Relaxed structures from a DFT study of Mn on Au's site at the 1/2⟨110⟩ 60° dislocation in Au (Fm-3m)

They can include metastable forms and reference structures, such as a clean host or a free molecule. Learned potentials proposed many of the starting structures, and made any amorphous part.

The defect in the dipole's cell (Au629Mn, net moment 4.3 μB), relaxed in PBEsol with the first 426 atoms held:
630
Lattice="43.9403 0 -0.7218 1.2405 28.2963 0.7132 0 0 8.6613" pbc="T T T"
Au 30.898 0.944 -0.379
Au 36.045 0.956 -0.277
Au 27.482 3.318 -0.309
Au 32.586 3.256 -0.284
Au 22.343 3.484 -0.265
Au 42.462 10.467 -0.264
Au 44.093 12.923 -0.321
Au 37.706 3.279 -0.156
Au 29.203 5.614 -0.243
Au 34.266 5.583 -0.192
Au 24.117 5.735 -0.234
Au 30.933 7.942 -0.177
Au 25.957 8.037 -0.189
Au 40.888 8.031 -0.162
Au 37.557 10.347 -0.157
Au 39.202 12.779 -0.186
Au 40.848 15.215 -0.201
Au 42.473 17.647 -0.219
Au 41.219 1.049 -0.068
Au 39.33 5.637 -0.109
Au 35.922 7.942 -0.146
Au 32.637 10.303 -0.128
Au 27.719 10.375 -0.126
Au 29.42 12.727 -0.066
Au 34.316 12.698 -0.105
Au 35.974 15.122 -0.09
Au 37.597 17.567 -0.061
Au 42.842 3.41 -0.025
Au 31.095 15.093 -0.016
Au 32.749 17.485 0.031
Au 39.181 20.022 -0.03
Au 34.386 19.933 0.081
Au 32.21 22.332 0.143
Au 37.485 22.38 0.122
Au 33.931 24.628 0.185
Au 3.418 10.666 0.269
Au 39.146 24.696 0.317
Au 30.442 26.945 0.264
Au 35.608 26.94 0.29
Au 1.867 8.208 0.388
Au 1.799 15.387 0.369
Au 40.818 26.998 0.543
Au 42.774 22.468 0.58
Au 0.494 5.775 0.713
Au 44.384 24.811 0.692
Au 2.457 1.239 0.805
Au 4.097 3.591 0.917
Au 33.466 0.942 1.093
Au 28.332 0.979 1.065
Au 7.662 1.351 1.085
Au 30.035 3.273 1.136
Au 35.143 3.259 1.212
Au 24.919 3.391 1.15
Au 19.751 3.582 1.217
Au 31.735 5.588 1.218
Au 26.666 5.664 1.198
Au 21.545 5.822 1.233
Au 5.761 5.899 1.224
Au 43.357 8.107 1.224
Au 40.011 10.398 1.245
Au 41.647 12.837 1.196
Au 43.294 15.285 1.17
Au 38.634 0.983 1.28
Au 9.334 3.659 1.262
Au 14.542 3.7 1.284
Au 36.798 5.597 1.295
Au 16.305 5.97 1.303
Au 33.429 7.931 1.283
Au 28.44 7.978 1.257
Au 38.409 7.977 1.301
Au 23.492 8.119 1.263
Au 18.646 8.322 1.307
Au 30.175 10.324 1.317
Au 35.1 10.313 1.308
Au 36.76 12.731 1.304
Au 38.409 15.168 1.304
Au 40.026 17.601 1.315
Au 41.597 20.023 1.274
Au 43.805 1.14 1.448
Au 40.27 3.332 1.357
Au 41.872 5.698 1.374
Au 11.007 5.981 1.366
Au 9.122 8.33 1.445
Au 13.89 8.419 1.369
Au 31.869 12.694 1.362
Au 33.537 15.089 1.395
Au 35.174 17.517 1.433
Au 10.721 10.801 1.496
Au 36.775 19.988 1.486
Au 4.005 22.616 1.545
Au 2.067 27.171 1.468
Au 5.866 10.718 1.619
Au 7.485 13.149 1.627
Au 9.132 15.587 1.625
Au 32.012 19.907 1.557
Au 7.477 20.34 1.625
Au 34.857 22.341 1.558
Au 31.326 24.63 1.641
Au 5.604 24.982 1.56
Au 7.237 27.334 1.633
Au 4.296 8.295 1.67
Au 4.246 15.476 1.737
Au 5.88 17.917 1.686
Au 2.531 20.204 1.712
Au 40.108 22.419 1.679
Au 36.535 24.66 1.654
Au 33.023 26.926 1.703
Au 0.971 10.565 1.813
Au 2.598 13.026 1.765
Au 0.98 17.745 1.847
Au 38.207 26.967 1.826
Au 41.772 24.726 1.986
Au 43.414 27.073 2.108
Au 1.488 3.501 2.22
Au 3.093 5.848 2.314
Au 5.052 1.319 2.366
Au 30.898 0.944 2.508
Au 36.045 0.956 2.61
Au 10.262 1.38 2.627
Au 27.482 3.318 2.578
Au 32.586 3.256 2.603
Au 22.343 3.484 2.622
Au 6.723 3.623 2.591
Au 29.203 5.614 2.644
Au 42.462 10.467 2.623
Au 44.093 12.923 2.566
Au 44.024 20.101 2.555
Au 37.706 3.279 2.731
Au 11.938 3.695 2.737
Au 17.148 3.66 2.698
Au 34.266 5.583 2.695
Au 24.117 5.735 2.653
Au 18.942 5.908 2.709
Au 30.933 7.942 2.711
Au 35.922 7.942 2.741
Au 25.957 8.037 2.698
Au 40.888 8.031 2.725
Au 21.054 8.219 2.725
Au 37.557 10.347 2.73
Au 39.202 12.779 2.701
Au 40.848 15.215 2.687
Au 42.473 17.647 2.668
Au 41.219 1.049 2.819
Au 39.33 5.637 2.779
Au 8.383 5.939 2.796
Au 13.651 5.997 2.784
Au 11.514 8.386 2.846
Au 16.263 8.397 2.781
Au 32.637 10.303 2.759
Au 27.719 10.375 2.761
Au 29.42 12.727 2.821
Au 34.316 12.698 2.782
Au 35.974 15.122 2.797
Au 37.597 17.567 2.826
Au 42.842 3.41 2.863
Au 13.146 10.839 2.897
Au 31.095 15.093 2.871
Au 32.749 17.485 2.918
Au 39.181 20.022 2.857
Au 1.439 22.538 2.922
Au 3.031 24.902 2.941
Au 6.713 8.3 2.967
Au 8.297 10.752 2.992
Au 9.92 13.196 3.019
Au 34.386 19.933 2.969
Au 32.21 22.332 3.03
Au 37.485 22.38 3.009
Au 6.548 22.679 3.028
Au 4.653 27.264 2.984
Au 5.044 13.1 3.134
Au 6.69 15.538 3.118
Au 8.333 17.971 3.086
Au 4.998 20.283 3.091
Au 33.931 24.628 3.072
Au 8.168 25.039 3.072
Au 3.418 10.666 3.156
Au 3.428 17.845 3.199
Au 39.146 24.696 3.204
Au 30.442 26.945 3.151
Au 35.608 26.94 3.177
Au 9.827 27.364 3.191
Au 1.867 8.208 3.275
Au 1.799 15.387 3.256
Au 40.818 26.998 3.43
Au 42.774 22.468 3.467
Au 0.494 5.775 3.6
Au 44.384 24.811 3.579
Au 2.457 1.239 3.692
Au 4.097 3.591 3.804
Au 33.466 0.942 3.98
Au 28.332 0.979 3.952
Au 7.662 1.351 3.972
Au 30.035 3.273 4.023
Au 24.919 3.391 4.037
Au 35.143 3.259 4.099
Au 19.751 3.582 4.104
Au 9.334 3.659 4.149
Au 31.735 5.588 4.105
Au 26.666 5.664 4.085
Au 21.545 5.822 4.12
Au 5.761 5.899 4.111
Au 28.44 7.978 4.144
Au 43.357 8.107 4.111
Au 40.011 10.398 4.132
Au 41.647 12.837 4.083
Au 43.294 15.285 4.057
Au 38.634 0.983 4.167
Au 40.27 3.332 4.244
Au 14.542 3.7 4.171
Au 36.798 5.597 4.182
Au 16.305 5.97 4.191
Au 33.429 7.931 4.17
Au 38.409 7.977 4.188
Au 23.492 8.119 4.15
Au 18.646 8.322 4.194
Au 30.175 10.324 4.204
Au 35.1 10.313 4.195
Au 31.869 12.694 4.249
Au 36.76 12.731 4.191
Au 38.409 15.168 4.191
Au 40.026 17.601 4.202
Au 41.597 20.023 4.161
Au 43.805 1.14 4.335
Au 41.872 5.698 4.261
Au 11.007 5.981 4.253
Au 9.122 8.33 4.332
Au 13.89 8.419 4.257
Au 33.537 15.089 4.282
Au 35.174 17.517 4.32
Au 10.721 10.801 4.383
Au 32.012 19.907 4.444
Au 36.775 19.988 4.373
Au 34.857 22.341 4.445
Au 4.005 22.616 4.433
Au 5.604 24.982 4.447
Au 2.067 27.171 4.355
Au 5.866 10.718 4.506
Au 7.485 13.149 4.514
Au 9.132 15.587 4.512
Au 7.477 20.34 4.512
Au 31.326 24.63 4.528
Au 36.535 24.66 4.541
Au 7.237 27.334 4.52
Au 4.296 8.295 4.557
Au 4.246 15.476 4.624
Au 5.88 17.917 4.573
Au 2.531 20.204 4.599
Au 40.108 22.419 4.566
Au 33.023 26.926 4.59
Au 0.971 10.565 4.7
Au 2.598 13.026 4.652
Au 0.98 17.745 4.734
Au 38.207 26.968 4.713
Au 41.772 24.726 4.873
Au 43.414 27.073 4.996
Au 1.488 3.501 5.107
Au 3.093 5.848 5.201
Au 5.052 1.319 5.253
Au 30.898 0.944 5.395
Au 44.024 20.101 5.442
Au 36.045 0.956 5.497
Au 10.262 1.38 5.514
Au 27.482 3.318 5.465
Au 32.586 3.256 5.49
Au 22.343 3.484 5.51
Au 6.723 3.623 5.478
Au 29.203 5.614 5.531
Au 24.117 5.735 5.54
Au 42.462 10.467 5.51
Au 44.093 12.923 5.453
Au 37.706 3.279 5.618
Au 11.938 3.695 5.624
Au 17.148 3.66 5.586
Au 34.266 5.583 5.582
Au 18.942 5.908 5.596
Au 30.933 7.942 5.598
Au 35.922 7.942 5.628
Au 25.957 8.037 5.586
Au 40.888 8.031 5.612
Au 21.054 8.219 5.612
Au 32.637 10.303 5.647
Au 37.557 10.347 5.617
Au 27.719 10.375 5.648
Au 39.202 12.779 5.588
Au 40.848 15.215 5.574
Au 42.473 17.647 5.555
Au 41.219 1.049 5.706
Au 39.33 5.637 5.666
Au 8.383 5.94 5.683
Au 13.651 5.997 5.671
Au 11.514 8.386 5.733
Au 16.263 8.397 5.668
Au 29.42 12.727 5.709
Au 34.316 12.698 5.669
Au 35.974 15.122 5.685
Au 37.597 17.567 5.713
Au 39.181 20.022 5.744
Au 42.842 3.41 5.75
Au 13.145 10.839 5.784
Au 31.095 15.093 5.758
Au 32.749 17.485 5.805
Au 1.439 22.538 5.809
Au 3.031 24.902 5.828
Au 6.713 8.3 5.855
Au 8.297 10.752 5.879
Au 9.92 13.196 5.906
Au 34.386 19.933 5.856
Au 32.21 22.332 5.917
Au 37.485 22.38 5.896
Au 6.548 22.679 5.916
Au 4.653 27.264 5.871
Au 3.418 10.666 6.043
Au 5.044 13.1 6.021
Au 6.69 15.538 6.005
Au 8.333 17.971 5.973
Au 4.998 20.283 5.978
Au 33.931 24.628 5.959
Au 8.168 25.039 5.959
Au 30.442 26.945 6.038
Au 1.799 15.387 6.143
Au 3.428 17.845 6.086
Au 39.146 24.696 6.091
Au 35.608 26.94 6.064
Au 9.827 27.364 6.078
Au 1.867 8.208 6.162
Au 40.818 26.998 6.317
Au 42.774 22.468 6.354
Au 0.494 5.775 6.487
Au 44.384 24.811 6.466
Au 2.457 1.239 6.579
Au 4.097 3.591 6.692
Au 28.332 0.979 6.839
Au 33.466 0.942 6.867
Au 7.662 1.351 6.859
Au 30.035 3.273 6.91
Au 24.919 3.391 6.925
Au 43.294 15.285 6.944
Au 35.143 3.259 6.987
Au 19.751 3.582 6.991
Au 9.334 3.659 7.037
Au 31.735 5.588 6.992
Au 26.666 5.664 6.973
Au 21.545 5.822 7.007
Au 5.761 5.899 6.998
Au 28.44 7.978 7.031
Au 23.492 8.119 7.038
Au 43.357 8.107 6.999
Au 40.011 10.398 7.019
Au 41.647 12.837 6.971
Au 41.597 20.023 7.048
Au 38.634 0.983 7.053
Au 40.27 3.332 7.131
Au 14.542 3.7 7.058
Au 36.798 5.597 7.069
Au 41.872 5.698 7.149
Au 11.007 5.981 7.14
Au 16.305 5.97 7.078
Au 33.429 7.931 7.057
Au 38.409 7.977 7.075
Au 18.646 8.322 7.081
Au 13.89 8.419 7.144
Au 30.175 10.324 7.091
Au 35.1 10.313 7.083
Au 31.869 12.694 7.136
Au 36.76 12.731 7.079
Au 38.409 15.168 7.079
Au 40.026 17.601 7.09
Au 43.805 1.14 7.223
Au 9.122 8.33 7.219
Au 33.537 15.089 7.17
Au 35.174 17.517 7.208
Au 2.067 27.171 7.242
Au 10.721 10.801 7.27
Au 32.012 19.907 7.332
Au 36.775 19.988 7.26
Au 34.857 22.341 7.333
Au 4.005 22.616 7.32
Au 5.604 24.982 7.334
Au 4.296 8.295 7.444
Au 5.866 10.718 7.393
Au 7.485 13.149 7.402
Au 9.132 15.587 7.399
Au 7.477 20.34 7.399
Au 31.326 24.63 7.415
Au 36.535 24.66 7.429
Au 7.237 27.334 7.407
Au 2.598 13.026 7.539
Au 4.246 15.476 7.511
Au 5.88 17.917 7.461
Au 2.531 20.204 7.486
Au 40.108 22.419 7.454
Au 33.023 26.926 7.478
Au 0.971 10.565 7.586
Au 0.98 17.745 7.621
Au 38.207 26.967 7.601
Au 41.772 24.726 7.76
Au 43.414 27.073 7.883
Au 1.488 3.502 7.994
Au 5.052 1.319 8.14
Au 3.093 5.848 8.088
Au 44.024 20.101 8.33
Au 10.262 1.38 8.401
Au 6.723 3.623 8.365
Au 11.938 3.695 8.511
Au 17.148 3.66 8.472
Au 18.942 5.908 8.483
Au 21.054 8.219 8.499
Au 8.383 5.939 8.569
Au 13.651 5.997 8.558
Au 11.514 8.386 8.62
Au 16.263 8.397 8.555
Au 6.713 8.3 8.741
Au 13.146 10.839 8.671
Au 1.439 22.538 8.695
Au 3.031 24.902 8.715
Au 8.297 10.752 8.766
Au 9.92 13.196 8.793
Au 6.548 22.679 8.802
Au 8.168 25.039 8.846
Au 4.653 27.264 8.757
Au 5.044 13.1 8.908
Au 6.69 15.538 8.892
Au 8.333 17.971 8.86
Au 4.998 20.283 8.865
Au 3.428 17.845 8.973
Au 9.827 27.364 8.965
Au 25.762 1.049 -0.358
Au 20.597 1.245 -0.286
Au 24.54 12.894 -0.035
Au 26.215 15.232 0.035
Au 21.35 15.462 0.076
Au 27.897 17.573 0.099
Au 23.058 17.784 0.146
Au 29.635 19.94 0.146
Au 24.829 20.127 0.202
Mn 19.929 20.295 0.222
Au 26.92 22.434 0.219
Au 28.717 24.678 0.229
Au 21.728 22.58 0.27
Au 23.521 24.856 0.304
Au 25.271 27.098 0.326
Au 20.11 27.29 0.397
Au 23.182 1.142 1.118
Au 18.012 1.334 1.193
Au 12.849 1.399 1.218
Au 25.275 10.454 1.323
Au 20.419 10.671 1.358
Au 15.573 10.832 1.417
Au 26.976 12.797 1.392
Au 22.108 13.01 1.427
Au 12.357 13.235 1.533
Au 17.241 13.202 1.471
Au 28.652 15.143 1.455
Au 23.783 15.341 1.502
Au 18.919 15.559 1.532
Au 30.321 17.503 1.511
Au 14.024 15.637 1.564
Au 25.476 17.679 1.571
Au 20.613 17.928 1.588
Au 10.791 18.009 1.618
Au 15.721 18.013 1.605
Au 27.246 20.022 1.62
Au 22.362 20.219 1.646
Au 12.461 20.395 1.638
Au 17.48 20.359 1.642
Au 29.554 22.366 1.624
Au 9.081 22.723 1.625
Au 24.315 22.518 1.691
Au 19.224 22.637 1.7
Au 14.146 22.738 1.703
Au 26.113 24.76 1.71
Au 10.733 25.063 1.705
Au 27.857 27.005 1.733
Au 20.95 24.943 1.773
Au 15.844 25.057 1.786
Au 22.686 27.198 1.808
Au 12.408 27.381 1.825
Au 17.543 27.352 1.859
Au 25.762 1.048 2.529
Au 20.598 1.246 2.601
Au 15.429 1.388 2.659
Au 22.843 10.556 2.78
Au 17.998 10.772 2.828
Au 24.54 12.894 2.852
Au 19.677 13.119 2.891
Au 14.798 13.239 2.942
Au 26.215 15.231 2.923
Au 21.352 15.458 2.962
Au 11.576 15.625 3.033
Au 16.472 15.609 2.99
Au 27.897 17.573 2.987
Au 23.047 17.794 3.032
Au 29.638 19.94 3.031
Au 13.255 18.025 3.051
Au 18.17 17.961 3.055
Au 24.834 20.127 3.089
Au 19.93 20.296 3.079
Au 9.963 20.378 3.068
Au 14.958 20.389 3.097
Au 26.921 22.433 3.105
Au 11.614 22.74 3.112
Au 28.718 24.678 3.116
Au 21.763 22.606 3.163
Au 16.684 22.714 3.159
Au 23.527 24.86 3.19
Au 18.396 25.014 3.231
Au 13.291 25.068 3.203
Au 25.271 27.099 3.213
Au 20.109 27.291 3.283
Au 14.977 27.383 3.3
Au 23.183 1.143 4.006
Au 18.013 1.333 4.081
Au 12.849 1.4 4.105
Au 25.275 10.454 4.211
Au 20.419 10.671 4.244
Au 15.572 10.832 4.304
Au 26.977 12.796 4.279
Au 22.11 13.003 4.314
Au 28.653 15.142 4.342
Au 12.357 13.235 4.42
Au 17.24 13.198 4.359
Au 23.782 15.344 4.387
Au 18.918 15.546 4.422
Au 30.322 17.503 4.398
Au 14.024 15.635 4.452
Au 25.472 17.681 4.457
Au 20.617 17.895 4.491
Au 10.791 18.009 4.505
Au 15.714 18.011 4.494
Au 27.254 20.023 4.507
Au 22.39 20.222 4.55
Au 12.453 20.394 4.525
Au 17.454 20.358 4.548
Au 29.554 22.365 4.511
Au 9.08 22.723 4.512
Au 24.328 22.519 4.581
Au 14.15 22.738 4.589
Au 19.215 22.666 4.607
Au 26.117 24.762 4.598
Au 10.732 25.063 4.592
Au 27.858 27.006 4.62
Au 20.951 24.951 4.662
Au 15.846 25.055 4.672
Au 22.687 27.2 4.696
Au 12.408 27.381 4.712
Au 17.54 27.359 4.746
Au 25.762 1.049 5.416
Au 20.597 1.245 5.489
Au 15.43 1.388 5.548
Au 22.843 10.555 5.668
Au 17.998 10.771 5.716
Au 24.539 12.895 5.738
Au 19.677 13.116 5.78
Au 14.798 13.239 5.83
Au 26.215 15.232 5.809
Au 21.352 15.456 5.85
Au 11.576 15.625 5.92
Au 16.472 15.61 5.88
Au 27.897 17.574 5.872
Au 23.047 17.795 5.923
Au 13.255 18.025 5.94
Au 18.171 17.962 5.933
Au 29.638 19.941 5.922
Au 24.834 20.127 5.977
Au 19.93 20.305 6.027
Au 9.963 20.378 5.958
Au 14.957 20.389 5.983
Au 26.921 22.434 5.993
Au 21.763 22.607 6.04
Au 11.615 22.741 5.998
Au 28.718 24.678 6.003
Au 16.684 22.714 6.051
Au 23.527 24.86 6.079
Au 18.396 25.012 6.118
Au 13.292 25.069 6.09
Au 25.272 27.098 6.1
Au 20.109 27.289 6.172
Au 14.977 27.383 6.187
Au 23.182 1.142 6.893
Au 18.012 1.333 6.968
Au 12.849 1.399 6.992
Au 25.275 10.455 7.098
Au 20.419 10.67 7.132
Au 15.573 10.832 7.191
Au 26.976 12.797 7.166
Au 22.108 13.009 7.201
Au 17.241 13.201 7.247
Au 28.652 15.143 7.229
Au 12.357 13.235 7.307
Au 23.782 15.342 7.274
Au 14.025 15.638 7.339
Au 18.918 15.557 7.311
Au 30.321 17.503 7.285
Au 25.476 17.679 7.342
Au 20.613 17.923 7.393
Au 10.791 18.009 7.393
Au 15.722 18.014 7.383
Au 27.246 20.022 7.394
Au 12.461 20.395 7.412
Au 29.555 22.366 7.399
Au 9.081 22.723 7.399
Au 22.364 20.224 7.457
Au 17.478 20.36 7.45
Au 24.316 22.519 7.471
Au 19.223 22.635 7.513
Au 14.147 22.738 7.475
Au 26.114 24.76 7.485
Au 10.733 25.063 7.479
Au 27.857 27.005 7.507
Au 20.949 24.942 7.55
Au 15.844 25.057 7.557
Au 22.685 27.198 7.583
Au 12.408 27.381 7.599
Au 17.543 27.351 7.633
Au 15.431 1.385 8.434
Au 22.842 10.558 8.555
Au 17.998 10.772 8.602
Au 19.677 13.119 8.666
Au 14.797 13.238 8.717
Au 11.576 15.625 8.807
Au 16.474 15.613 8.766
Au 13.255 18.024 8.826
Au 18.189 17.993 8.827
Au 9.965 20.379 8.843
Au 14.963 20.388 8.871
Au 11.615 22.741 8.885
Au 16.672 22.723 8.937
Au 18.398 25.009 9.005
Au 13.292 25.069 8.977
Au 14.977 27.383 9.074
